| Formula | Case | Method | Remark | Result |
|---|---|---|---|---|
| Ag at the coincidence interface of Mo(110) with TiN(001) | one solute atom per 0.84 nm², matched at 12:10 surface cells, rotated by 26.2°, TiN strained by -1.9% and -4.1% | r²SCAN | this method missed its lab check; an idealized interface, with no sites tried inside the TiN; the fracture surfaces are metastable | solute-induced change in the work of separation per solute atom in the Rice-Wang model, solute on the TiN side after fracture (negative = embrittling) 0.67 eV; segregation-induced change in W_sep per unit area (solute staying on the TiN fracture surface) 0.13 J m-2 |
| Ni at the Σ11 (332)[1-10] symmetric tilt grain boundary in bcc Mo | one solute atom per 0.93 nm² | r²SCAN | only its sign was checked against measurements | Δ(2γ_int) per solute atom in the Rice-Wang model, solute at its most stable site on either fracture surface (negative = embrittling) 0.23 eV; areal change in separation energy caused by the solute, for the most favorable site on either fracture surface 0.04 J m-2 |